| Crystal | Space group | Method | Result |
|---|---|---|---|
| InIrLa | P-62m, #189 | r²SCAN | interband ε2 at 0.5 eV 74; interband ε2 at 0.75 eV 55; interband ε2 at 1 eV 33; interband ε2 at 1.25 eV 26; interband ε2 at 1.5 eV 21; interband ε2 at 2 eV 16 |
| ZnAuNbTi | Pmmm, #47 | r²SCAN | interband ε2 at 0.5 eV 94; interband ε2 at 0.75 eV 60; interband ε2 at 1 eV 37; interband ε2 at 1.25 eV 23; interband ε2 at 1.5 eV 18; interband ε2 at 2 eV 15 |
| ZnIrSr2 | Amm2, #38 | r²SCAN | interband ε2 at 0.5 eV 17; interband ε2 at 0.75 eV 21; interband ε2 at 1 eV 28; interband ε2 at 1.25 eV 18; interband ε2 at 1.5 eV 16; interband ε2 at 2 eV 13 |
| Ga2Ir2Co2FeTi | P-4m2, #115 | r²SCAN | interband ε2 at 0.5 eV 18; interband ε2 at 0.75 eV 9.3; interband ε2 at 1 eV 13; interband ε2 at 1.25 eV 15; interband ε2 at 1.5 eV 20; interband ε2 at 2 eV 26 |
| IrRhCrV | Pmmm, #47 | r²SCAN | interband ε2 at 0.5 eV 74; interband ε2 at 0.75 eV 68; interband ε2 at 1 eV 72; interband ε2 at 1.25 eV 65; interband ε2 at 1.5 eV 54; interband ε2 at 2 eV 40 |
| GaMnCr | I4mm, #107 | r²SCAN | interband ε2 at 0.5 eV 49; interband ε2 at 0.75 eV 25; interband ε2 at 1 eV 32; interband ε2 at 1.25 eV 34; interband ε2 at 1.5 eV 29; interband ε2 at 2 eV 18 |
| Mg4Ca3 | I4/mmm, #139 | r²SCAN | interband ε2 at 0.5 eV 54; interband ε2 at 0.75 eV 41; interband ε2 at 1 eV 35; interband ε2 at 1.25 eV 22; interband ε2 at 1.5 eV 18; interband ε2 at 2 eV 10 |
| ZnRhNiCa2 | Imm2, #44 | r²SCAN | interband ε2 at 0.5 eV 48; interband ε2 at 0.75 eV 31; interband ε2 at 1 eV 21; interband ε2 at 1.25 eV 23; interband ε2 at 1.5 eV 18; interband ε2 at 2 eV 14 |
| YCuGa | P-6m2 | r²SCAN | interband ε2 at 3 eV 5.4; interband ε2 at 5 eV 9.9 |
| SnNi2As | Pmmn, #59 | r²SCAN | interband ε2 at 0.5 eV 61; interband ε2 at 0.75 eV 30; interband ε2 at 1 eV 21; interband ε2 at 1.25 eV 19; interband ε2 at 1.5 eV 19; interband ε2 at 2 eV 16 |
| GaIrTi6 | Pm-3, #200 | r²SCAN | interband ε2 at 0.5 eV 75; interband ε2 at 0.75 eV 56; interband ε2 at 1 eV 50; interband ε2 at 1.25 eV 46; interband ε2 at 1.5 eV 36; interband ε2 at 2 eV 24 |
| Ga12AuLa4 | Im-3m, #229 | r²SCAN | interband ε2 at 3 eV 13; interband ε2 at 5 eV 7.9 |
| Mo3RbTe3 | P63/m, #176 | r²SCAN+rVV10 | interband ε2 at 0.5 eV 0.00; interband ε2 at 0.75 eV 0.19; interband ε2 at 1 eV 0.14; interband ε2 at 1.25 eV 2.5; interband ε2 at 1.5 eV 5.5; interband ε2 at 2 eV 7.2 |
| diniobium carbide (Nb2C) | Pbcn, #60 | r²SCAN | interband ε2 at 3 eV 16; interband ε2 at 5 eV 12 |
| Zn3CuMg | Cmcm, #63 | r²SCAN | interband ε2 at 0.5 eV 117; interband ε2 at 0.75 eV 85; interband ε2 at 1 eV 62; interband ε2 at 1.25 eV 51; interband ε2 at 1.5 eV 35; interband ε2 at 2 eV 23 |
| PtIr2RhLa6 | R3, #146 | r²SCAN | interband ε2 at 0.5 eV 48; interband ε2 at 0.75 eV 37; interband ε2 at 1 eV 32; interband ε2 at 1.25 eV 26; interband ε2 at 1.5 eV 21; interband ε2 at 2 eV 12 |